Relaxed structures from a DFT study of Ni at the Σ9 (114)[1-10] symmetric tilt grain boundary in fcc Rh

They can include metastable forms and reference structures, such as a clean host or a free molecule. Learned potentials proposed many of the starting structures, and made any amorphous part.

A bicrystal and its third vector (NiRh215, net moment 1.8 μB), relaxed in r2SCAN:
216
Lattice="10.7498 0 0 5.3749 11.4019 0.0042 0 0.009 24.4838" pbc="T T T"
Rh 3.359 2.841 0.064
Rh 6.047 2.843 0.066
Rh 8.734 2.841 0.064
Rh 11.422 2.84 0.064
Rh 6.047 10.679 0.658
Rh 8.734 10.679 0.658
Rh 11.422 10.68 0.657
Rh 14.109 10.679 0.658
Rh 3.36 6.329 1.079
Rh 6.047 6.327 1.083
Rh 8.733 6.329 1.079
Rh 11.422 6.332 1.077
Rh 2.015 1.373 1.726
Rh 4.703 1.375 1.726
Rh 7.39 1.375 1.726
Rh 10.079 1.373 1.726
Rh 2.014 4.122 2.218
Rh 4.7 4.126 2.237
Rh 7.392 4.126 2.236
Rh 10.078 4.123 2.218
Rh 6.046 8.623 2.241
Rh 8.734 8.623 2.241
Rh 11.421 8.625 2.24
Rh 14.107 8.623 2.241
Rh 6.047 11.061 3.197
Rh 8.734 11.061 3.195
Rh 11.422 11.062 3.195
Rh 14.11 11.061 3.195
Rh 4.702 6.623 3.373
Rh 7.391 6.623 3.373
Rh 10.079 6.618 3.372
Rh 12.764 6.618 3.372
Rh 3.358 2.263 3.844
Rh 6.047 2.267 3.842
Rh 8.735 2.263 3.844
Rh 11.422 2.267 3.843
Rh 4.702 9.165 4.445
Rh 7.39 9.165 4.445
Rh 10.079 9.162 4.442
Rh 12.764 9.162 4.442
Rh 3.358 4.725 4.65
Rh 6.046 4.727 4.651
Rh 8.734 4.725 4.65
Rh 11.421 4.723 4.656
Rh 2.019 0.373 5.329
Rh 4.705 0.377 5.326
Rh 7.389 0.377 5.326
Rh 10.075 0.373 5.329
Rh 6.047 7.225 5.625
Rh 8.737 7.222 5.627
Rh 11.422 7.223 5.627
Rh 14.106 7.222 5.627
Rh 2.014 2.85 6.125
Rh 4.703 2.851 6.123
Rh 7.39 2.851 6.123
Rh 10.079 2.85 6.125
Rh 6.047 9.888 6.628
Rh 8.742 9.872 6.628
Rh 11.422 9.872 6.629
Rh 14.102 9.872 6.628
Rh 4.701 5.324 6.919
Rh 7.392 5.324 6.919
Rh 10.089 5.325 6.929
Rh 12.754 5.325 6.929
Rh 0.672 0.987 7.604
Rh 3.361 0.978 7.596
Rh 6.047 0.972 7.597
Rh 8.733 0.978 7.596
Rh 4.701 7.942 7.801
Rh 7.393 7.942 7.801
Rh 10.09 7.914 7.816
Rh 12.754 7.914 7.815
Rh 3.355 3.44 8.399
Rh 6.047 3.434 8.401
Rh 8.739 3.44 8.399
Rh 11.422 3.461 8.4
Rh 7.393 10.487 8.875
Rh 10.08 10.48 8.879
Rh 12.763 10.48 8.879
Rh 15.451 10.487 8.875
Rh 3.358 6.042 9.042
Rh 6.047 6.046 9.047
Rh 8.735 6.041 9.042
Ni 11.421 6.032 9.04
Rh 2.018 1.585 10.028
Rh 4.705 1.581 10.026
Rh 7.39 1.58 10.026
Rh 10.077 1.585 10.028
Rh 6.048 8.485 10.003
Rh 8.737 8.478 10.001
Rh 11.422 8.458 9.997
Rh 14.108 8.478 10.001
Rh 4.701 4.332 10.513
Rh 7.393 4.332 10.513
Rh 10.086 4.354 10.497
Rh 12.758 4.354 10.497
Rh 11.422 10.744 11.179
Rh 6.047 10.777 11.166
Rh 8.733 10.771 11.167
Rh 14.11 10.771 11.167
Rh 11.422 6.418 11.529
Rh 3.358 6.428 11.576
Rh 6.047 6.431 11.583
Rh 8.735 6.428 11.576
Rh 3.35 2.881 12.168
Rh 6.046 2.876 12.176
Rh 8.742 2.881 12.168
Rh 11.421 2.88 12.17
Rh 4.701 8.565 12.305
Rh 7.392 8.565 12.305
Rh 10.083 8.557 12.31
Rh 12.759 8.556 12.31
Rh 2.016 0.741 12.888
Rh 4.701 0.742 12.883
Rh 7.391 0.742 12.883
Rh 10.076 0.741 12.888
Rh 4.701 5.088 13.317
Rh 7.393 5.088 13.317
Rh 10.085 5.097 13.311
Rh 12.759 5.097 13.311
Rh 6.046 10.045 13.957
Rh 8.733 10.043 13.958
Rh 11.421 10.043 13.957
Rh 14.11 10.043 13.958
Rh 2.015 2.8 14.473
Rh 4.7 2.794 14.472
Rh 7.393 2.794 14.472
Rh 10.079 2.8 14.473
Rh 6.047 7.293 14.463
Rh 8.734 7.295 14.465
Rh 11.422 7.292 14.466
Rh 14.11 7.296 14.465
Rh 2.016 0.358 15.426
Rh 4.703 0.358 15.425
Rh 7.39 0.358 15.425
Rh 10.078 0.358 15.426
Rh 3.36 4.8 15.608
Rh 6.047 4.797 15.608
Rh 8.734 4.8 15.608
Rh 11.422 4.8 15.609
Rh 4.704 9.153 16.077
Rh 7.391 9.153 16.077
Rh 10.079 9.153 16.077
Rh 12.766 9.153 16.076
Rh 3.359 2.255 16.676
Rh 6.047 2.254 16.675
Rh 8.735 2.255 16.676
Rh 11.422 2.255 16.675
Rh 4.702 6.693 16.889
Rh 7.389 6.693 16.889
Rh 10.077 6.693 16.889
Rh 12.765 6.693 16.889
Rh 6.046 11.041 17.557
Rh 8.734 11.041 17.557
Rh 11.421 11.04 17.556
Rh 14.108 11.041 17.557
Rh 2.016 4.195 17.861
Rh 4.703 4.194 17.861
Rh 7.391 4.194 17.861
Rh 10.078 4.194 17.861
Rh 6.047 8.569 18.359
Rh 8.734 8.569 18.36
Rh 11.421 8.569 18.359
Rh 14.109 8.569 18.36
Rh 2.015 1.541 18.858
Rh 4.702 1.541 18.858
Rh 7.39 1.541 18.858
Rh 10.077 1.541 18.858
Rh 3.36 6.098 19.161
Rh 6.047 6.097 19.161
Rh 8.734 6.097 19.161
Rh 11.422 6.097 19.161
Rh 7.391 10.445 19.83
Rh 10.079 10.445 19.83
Rh 12.766 10.445 19.83
Rh 15.453 10.445 19.83
Rh 3.359 3.481 20.043
Rh 6.046 3.481 20.042
Rh 8.734 3.481 20.043
Rh 11.421 3.481 20.043
Rh 4.702 7.986 20.642
Rh 7.389 7.986 20.642
Rh 10.077 7.986 20.642
Rh 12.764 7.986 20.642
Rh 0.671 0.936 21.111
Rh 3.359 0.936 21.111
Rh 6.046 0.936 21.111
Rh 8.733 0.936 21.111
Rh 4.703 5.378 21.292
Rh 7.39 5.378 21.292
Rh 10.077 5.378 21.291
Rh 12.765 5.378 21.291
Rh 2.016 2.94 22.245
Rh 4.703 2.94 22.245
Rh 7.39 2.94 22.245
Rh 10.077 2.94 22.245
Rh 6.046 9.843 22.262
Rh 8.733 9.843 22.262
Rh 11.421 9.843 22.259
Rh 14.108 9.843 22.262
Rh 3.359 7.093 22.76
Rh 6.047 7.094 22.76
Rh 8.734 7.093 22.76
Rh 11.422 7.093 22.76
Rh 2.016 0.646 23.405
Rh 4.703 0.646 23.405
Rh 7.39 0.646 23.405
Rh 10.078 0.646 23.405
Rh 4.703 4.996 23.828
Rh 7.39 4.996 23.828
Rh 10.078 4.995 23.828
Rh 12.765 4.995 23.828
Rh 4.703 8.561 24.422
Rh 7.39 8.561 24.422
Rh 10.078 8.561 24.421
Rh 12.766 8.561 24.421
